First-principles data

PET-OMat-S (machine-learned potential) gives a nanosheet of CdCl2 a lowest Γ-point phonon frequency excluding acoustic modes (imaginary reported as negative) of 115.9 cm-1.

DFT (PBE) gives KNi2Hg9 (P6/mmm) a mass density of 10.84 g/cm³, a nearest-neighbor distance averaged over all atoms of 2.873 Å, a unit-cell parameter a of 9.060 Å, a c-axis lattice parameter of 4.226 Å and a mean Ni-site bond distance (CN = 9) of 2.822 Å.